First-principles data

Formula  Space group  System  Method  Remark  Principal component of A(¹⁴N) with the smallest absolute value [MHz]  ¹⁴N HFC principal value A_ii (second largest in magnitude) [MHz]  Principal ¹⁴N hyperfine coupling constant of largest magnitude [MHz]  Core-polarization correction to the ¹⁴N Fermi-contact hyperfine coupling [MHz]
BN  F-43m  B antisite on the N site, charge -1, spin 1/2, about C3v symmetry, nucleus: N with 4 B at 1.55 to 1.57 Å, 2.64 Å from the atom with the most spin, mean of 3 alike  HSE  -  3.13  3.14  8.58  -1.26
beta-Si3N4  P63/m  O–Hf complex (O_i–Hf_Si), charge -1, spin 1/2, about C1 symmetry, nucleus: N with 3 Si at 1.73 to 1.75 Å, 4.84 Å from the atom with the most spin  HSE  this charge is never the stable one  1.37  1.40  5.00  -1.05